Simulation summary

When the (100) surface of CsTl2NbTe4 [I-42m] (12.3 Å film) is calculated with DFT-PBEsol, the CBM depth below vacuum is 4.03 eV.
When Hf substituting for Cu in L12-ordered Au3Cu (site fraction 1/8) is calculated with hybrid DFT (HSE06), the density of electronic states g(E) within roughly 0.4 eV on either side of the Fermi level is 0.299 states/eV per atom.
When a (010) film of SrLa5Ag6 (about 8 Å thick ({110} on the underlying cubic axes)) is calculated with hybrid DFT (HSE06) (remark: doubtful), the density of electronic states g(E) within roughly 0.2 eV on either side of the Fermi level is 0.813 states/eV per atom.
When ScNi (110) [No. 221] (t_film = 4.4 Å) is calculated with hybrid DFT (HSE06), the electron work function is 3.15 eV.
When a neutral missing Mo atom (next to 6 Mo and 2 V) in VMo8 [No. 139] (simulation box of 27 atoms) is calculated with DFT-PBEsol, the density of electronic states g(E) within roughly 0.4 eV on either side of the Fermi level is 0.745 states/eV per atom.
We ran HSE06+D3 on an ultrathin sheet of HfPt2S2Se4 [No. 12] (2 monolayers) and found that its CBM depth below vacuum is 4.39 eV.
When Fe substituting for Zn in pyrite-type ZnO2 (with 25% iron) is calculated with DFT-PBEsol, the total spin moment per cell is 0.099 μB and the maximum site-projected spin moment is 1.597 μB.
When Cu3SbSe4 [I-42m] is calculated with vdW-DF3-opt2, the density of electronic states g(E) within roughly 0.4 eV on either side of the Fermi level is 0.379 states/eV per atom.
We ran DFT (r2SCAN) on S substituting for N (site 5 of 6) in Hf3Zr2TaN6 [No. 156] (site fraction 1/24) and found that its density of electronic states g(E) within roughly 0.4 eV on either side of the Fermi level is 0.269 states/eV per atom.
When TaW2Mo (010) [No. 44] (t_film = 6.7 Å) is calculated with DFT-PBEsol, the electron work function is 4.80 eV.
We ran r²SCAN+D3(BJ) on an ultrathin sheet of AsP3 [No. 8] (1-layer) and found that its formation energy per atom is 0.15 eV atom⁻¹.
When a neutral Zn interstitial in RhZnSn [F-43m] (24-atom cell, from the pure elements) is calculated with DFT (r2SCAN), the formation enthalpy is 0.10 eV.
We ran DFT (LDA) on Ti4C3Ge MAX phase (remark: doubtful: it includes the strain energy of another functional's geometry) and found that its formation energy per atom is -0.93 eV atom⁻¹.
When Cs2Pd3S4 (110) [No. 69] (t_film = 5.4 Å) is calculated with DFT-PBEsol, the E_vac − E_VBM is 3.38 eV.
When IrCo2 [No. 187] is calculated with SevenNet-l3i5 (machine-learned potential) (remark: not the ground state), the C44 is 76.81 GPa, the Poisson's ratio (Voigt–Reuss–Hill average) is 0.329, the speed of sound (longitudinal, polycrystalline) is 4.996 km s⁻¹, the transverse sound velocity v_t of the polycrystalline aggregate is 2.519 km s⁻¹ and the Θ_D (elastic) is 363.9 K.
We ran hybrid DFT (HSE06) on CdGeO3 (001) [No. 15] (t_film = 5.3 Å) and found that its surface energy is 0.75 J m-2.
When HfRhGe [P-62m] is calculated with r²SCAN+SOC (remark: doubtful: it includes the strain energy of another functional's geometry), the formation energy per atom is -0.92 eV atom⁻¹.
We ran DFT (r2SCAN) on the (101) surface of BaRh2B2 [I4/mmm] (3.7 Å film) and found that its surface energy is 1.44 J m-2.
When BaPd2GaSb (100) [No. 129] (t_film = 4.6 Å) is calculated with DFT-PBEsol, the average nearest-neighbor distance is 2.658 Å, the slab thickness d between the centres of the outermost atoms is 2.709 Å and the min. internuclear distance is 2.480 Å.
We ran HSE03 on Sc4STe5 [No. 12] and found that its density of electronic states g(E) within roughly 0.2 eV on either side of the Fermi level is 0.119 states/eV per atom.
When MgZn2N2 (11-20) [No. 164] (t_film = 5.0 Å) is calculated with DFT (r2SCAN), the average nearest-neighbor distance is 2.036 Å, the slab thickness d between the centres of the outermost atoms is 3.387 Å and the min. internuclear distance is 1.958 Å.
When 211 MAX phase V2AlC is calculated with HISS, the density of electronic states g(E) within roughly 0.4 eV on either side of the Fermi level is 0.393 states/eV per atom.
We ran DFT-PBEsol on Mn3Co [No. 225] (remark: doubtful) and found that its net magnetization is 1.41 μB per atom.
When CuGa2AsSe2 (010) [No. 36] (t_film = 10.3 Å) is calculated with DFT (r2SCAN), the calculated minimum direct band gap is 1.101 eV.